Within r2SCAN meta-GGA, RbZn2SbH2 [Cmcm] is found to have a volume per atom of 23.0 Å^3/atom.
Within r2SCAN meta-GGA, Sc4BiAsSe2 [P2/m] is found to have an absorption cross section per particle volume (C_abs/V) for a small sphere immersed in water, 400 to 700 nm of 14 μm²/μm³ and an absorption cross section per particle volume (C_abs/V) for a small sphere immersed in water, 700 to 1350 nm of 11 μm²/μm³.
C22H28MgN2O10 [P-1] was studied in r2SCAN+rVV10, where its 2p orbital population per O atom (occupied states) equals 4.9 and its centre of gravity of the occupied O 2p states with respect to the top of the valence band equals -3.50 eV.
RuOsSb4 [P2/m] was studied in r2SCAN meta-GGA, where its electron effective mass for density of states calculations equals 1.3 m₀, its conduction-band effective DOS at 300 K equals 3.9e+19 cm⁻³, its E_CB2 − E_CB1 equals 0.59 eV, its hole effective mass mp* equals 0.43 m₀, its density of states effective mass of holes equals 0.43 m₀ and its 300 K effective density of valence-band states NV equals 7e+18 cm⁻³.
Within r2SCAN meta-GGA, La4MgGe2 [Cc] is found to have an EFG tensor eigenvalue Vzz for Mg of 1.25 ×10²¹ V/m², a (Vxx − Vyy)/Vzz at the Mg site of 0.80, an unsigned quadrupole coupling constant (QCC) of Mg of 6.02 MHz and a highest nuclear quadrupole resonance frequency of magnesium of 1.64 MHz.
Within r2SCAN+rVV10, RbMg4As2P [P4/mmm] is found to have a heat of formation of -0.80 eV per atom.
Within r2SCAN+rVV10, C30H8F10N4 [P-1] is found to have a CB effective mass me* at 4° from the a* direction of 2.0 m₀ and an electron effective mass along b of 5.1 m₀.
BaTiNb2O8 [C2/m] was studied in r2SCAN meta-GGA, where its second-order elastic constant C11 equals 55.3 GPa, its second-order elastic constant C12 equals 32.6 GPa, its second-order elastic constant C13 equals 23.5 GPa, its second-order elastic constant C22 equals 142 GPa, its second-order elastic constant C23 equals 45.5 GPa and its second-order elastic constant C33 equals 94.8 GPa.
Within r2SCAN meta-GGA, Au5Ge [C2] is found to have a 5d orbital population per Au atom (occupied states) of 9.7, a DOS-weighted average of E − EF over occupied Au 5d states of -4.48 eV, a 4s orbital population per Ge atom (occupied states) of 1.8, a DOS-weighted average of E − EF over occupied Ge 4s states of -8.10 eV, a 4p orbital population per Ge atom (occupied states) of 2.8 and a DOS-weighted average of E − EF over occupied Ge 4p states of -4.30 eV.
MgRuGa [I4mm] was studied in r2SCAN meta-GGA, where its EFG tensor eigenvalue Vzz for Mg equals -0.26 ×10²¹ V/m², its (Vxx − Vyy)/Vzz at the Mg site equals 0.00, its unsigned quadrupole coupling constant (QCC) of Mg equals 1.23 MHz, its highest nuclear quadrupole resonance frequency of magnesium equals 0.369 MHz, its EFG tensor eigenvalue Vzz for Ru equals 3.62 ×10²¹ V/m² and its (Vxx − Vyy)/Vzz at the Ru site equals 0.00.
Ba2RhCu [P63/mmc] was studied in r2SCAN+rVV10, where its bulk modulus B equals 23 GPa.
Within r2SCAN+U, K2CePuO4 [P2/m] is found to have a modulus of the Ce atomic spin moment with SO coupling of 0.93 μB, a modulus of the Pu atomic spin moment with SO coupling of 4.27 μB and a net spin moment with SOC of 5.85 μB per formula unit.
Within r2SCAN meta-GGA, Zn4Ta2O9 [Pbcn] is found to have a 3d orbital population per Zn atom (occupied states) of 9.9, a centre of gravity of the occupied Zn 3d states with respect to the top of the valence band of -4.44 eV, a 5d orbital population per Ta atom (occupied states) of 2.3, a centre of gravity of the occupied Ta 5d states with respect to the top of the valence band of -3.96 eV, a 2p orbital population per O atom (occupied states) of 5.1 and a centre of gravity of the occupied O 2p states with respect to the top of the valence band of -2.85 eV.
Within r2SCAN+rVV10, C7H5ON [P-1] is found to have a convex hull distance ΔE_hull of 260 meV/atom, an E_coh of 5.31 eV per atom and a density of 1.38 g cm⁻³.
Within r2SCAN+rVV10 shifted to the HSE06 gap, Rb2Nd2US6 [C2/m] (remark: 4f levels left out) is found to have a calculated excess of the optical onset over the energy gap of 0.72 eV, a threshold energy for direct absorption of 10 per micrometer of 4.45 eV, an absorption coefficient at 589 nm from direct transitions of 0.00 per μm and an ideal PCE at 0.5 μm absorber thickness (direct transitions only) of 3.6 %.
Within r2SCAN+rVV10 shifted to the HSE06 gap, RbLuHgS3 [Cmcm] is found to have a long-wavelength refractive index of 2.29, an electronic dielectric constant of 5.26, an optical constant n at 589 nm of 2.41, a birefringence Δn at long wavelengths of 0.231, a 589 nm birefringence of 0.283 and an Abbe coefficient of 13.